1. Si (space group Fd-3m), interstitial Ar at the 30° Shockley partial, Burgers vector 1/6⟨112⟩, line along ⟨110⟩, glide plane (111), core structure: glide set, with its core atoms paired along the line, one defect per 15.4 Å of line: HSE06 on r²SCAN geometries (remark: not checked against measurements) most stable charge state at the dislocation core with the Fermi level at mid-gap 0.00 e, thermodynamically stable defect charge state in bulk, midgap Fermi level 0.00 e, (+2/+1) transition level above the bulk valence band maximum for the defect in bulk material 0.14 eV, (+1/0) transition level above the bulk valence band maximum for the defect in bulk material 0.29 eV
2. Ge (space group Fd-3m, No. 227), interstitial O at the perfect screw dislocation, Burgers vector 1/2⟨110⟩, line along ⟨110⟩, core structure: glide set, reconstructed with a double period, one defect per 16.1 Å of line: HSE06 on r²SCAN geometries (remark: not checked against measurements; an electronic state is unsure) equilibrium charge state q at the dislocation core for EF = E_VBM + 48% of Eg 0.00 e, stable q (bulk site, EF 48% of the way from VBM to CBM) 0.00 e
3. extra Co atom in low-density amorphous SiO2, Fermi level at mid-gap: r²SCAN+rVV10 on r²SCAN geometries (remark: not checked against measurements; the glass is a bond-switching model; a higher charge may be more stable) preferred charge state 1 e
4. SiC (space group F-43m, No. 216), N_C at the Si core of the 30° Shockley partial dislocation, Burgers vector 1/6⟨112⟩, line along ⟨110⟩, glide plane (111), core structure: glide set, with its core atoms paired along the line, one defect per 12.3 Å of line: HSE06 on r²SCAN geometries (remark: not checked against measurements) most stable charge state at the dislocation core with the Fermi level at mid-gap 1 e, thermodynamically stable defect charge state in bulk, midgap Fermi level 1 e
5. extra Mo atom in amorphous SiOₓ with x = 1.75, Fermi level at mid-gap: HSE06 on r²SCAN geometries (remark: not checked against measurements; the glass is a bond-switching model; no lower charge was tried) preferred charge state 0.00 e
6. Rh atom inserted into amorphous Na2Si2O5, Fermi level at mid-gap: PBEsol on r²SCAN geometries (remark: not checked against measurements; a learned potential made the glass) preferred charge state 1 e
7. interstitial Ti atom in porous organosilicate glass (SiCOH) with two methyls per three Si atoms, Fermi level at mid-gap: HSE06 on r²SCAN geometries (remark: not checked against measurements; the glass is a bond-switching model; a higher charge may be more stable) preferred charge state 1 e
8. an extra Al atom in amorphous GeS2, Fermi level at mid-gap: PBEsol on r²SCAN geometries (remark: not checked against measurements; a learned potential made the glass; the cell was lower at charge 0, which isn't counted; the guest binds to a flaw of the glass in some cells) preferred charge state 1 e
9. GaSb (space group F-43m, No. 216), interstitial copper at the 90° Shockley partial with an antimony core, Burgers vector 1/6⟨112⟩, line along ⟨110⟩, glide plane (111), core structure: glide set, with the double-period reconstruction, one defect per 17.3 Å of line: HSE06 on r²SCAN geometries (remark: not checked against measurements; an electronic state is unsure) most stable charge state at the dislocation core with the Fermi level at mid-gap -3 e, thermodynamically stable defect charge state in bulk, midgap Fermi level 1 e, (+1/-1) transition level above the bulk valence band maximum for the defect in bulk material 0.69 eV
10. InP (space group F-43m, No. 216), gallium on the phosphorus sublattice at the P-core 90° Shockley partial dislocation, Burgers vector 1/6⟨112⟩, line along ⟨110⟩, glide plane (111), core structure: glide set, with the double-period reconstruction, one defect per 16.7 Å of line: HSE06 on r²SCAN geometries (remark: not checked against measurements) most stable charge state at the dislocation core with the Fermi level at mid-gap 0.00 e, thermodynamically stable defect charge state in bulk, midgap Fermi level 0.00 e, Fermi level above the bulk VBM at which the defect at the core changes between charge states 0 and -1 0.75 eV, Fermi level above the bulk VBM at which the defect at the core changes between charge states -1 and -2 0.97 eV, (+1/0) transition level above the bulk valence band maximum for the defect in bulk material 0.52 eV, (0/-1) transition level above the bulk valence band maximum for the defect in bulk material 0.77 eV
11. an extra Ga atom in hydrogenated amorphous silicon carbonitride (SiCN:H) with 21% H, Fermi level at mid-gap: r²SCAN+rVV10 on r²SCAN geometries (remark: not checked against measurements; the glass is a bond-switching model; the guest binds to a flaw of the glass in some cells) preferred charge state 1 e
12. an extra Ni atom in amorphous GeSe, Fermi level at mid-gap: HSE06 on r²SCAN geometries (remark: not checked against measurements; a learned potential made the glass) preferred charge state 0.00 e
13. single Sc atom inserted into an amorphous SiN:H network with 20 at.% H, Fermi level at mid-gap: PBEsol on r²SCAN geometries (remark: not checked against measurements; the glass is a bond-switching model; the guest binds to a flaw of the glass in some cells) preferred charge state 1 e
14. interstitial Ge atom in Si-rich hydrogenated amorphous silicon nitride (a-SiN:H) containing 13 at.% H, Fermi level at mid-gap: r²SCAN (remark: not checked against measurements; the glass is a bond-switching model; no lower charge was tried) preferred charge state 0.00 e
15. Ir atom inserted into amorphous TiO2, Fermi level at mid-gap: r²SCAN+rVV10 on r²SCAN geometries (remark: not checked against measurements; a learned potential made the glass) preferred charge state 3 e
16. Mn atom inserted into amorphous Si3N4, Fermi level at mid-gap: HSE06 on r²SCAN geometries (remark: not checked against measurements; a learned potential made the glass; no lower charge was tried; the guest binds to a flaw of the glass in some cells; this method may prefer other sites) preferred charge state 0.00 e